DFT (r2SCAN) gives CaAg2SnSe4 [I-4, tetragonal] an E_form of -0.72 eV atom⁻¹. DFT (PBEsol) gives Bi4AsPSe3S [Cm, monoclinic] an E_form of -0.21 eV atom⁻¹. hybrid DFT (HSE06) gives Na4CsI5 [Immm, orthorhombic] an E_form of -1.48 eV atom⁻¹. TPSS predicts that Y3ScC2Se2 [P3m1, trigonal] (remark: doubtful: it includes the strain energy of another functional's geometry) has an E_form of -1.33 eV atom⁻¹. BEEF-vdW predicts that Sc2GaAlN4 [I-4, tetragonal] (remark: doubtful: it includes the strain energy of another functional's geometry) has an E_form of -1.20 eV atom⁻¹. hybrid DFT (HSE06) predicts that Al3GaN2PAs [Cm] has an E_form of -0.60 eV atom⁻¹. hybrid DFT (HSE06) predicts that HfZr2Pd [P4/mmm, tetragonal] has an E_form of -0.38 eV atom⁻¹. hybrid DFT (HSE06) gives Rh10SnPb [C2/m] an E_form of -0.14 eV atom⁻¹.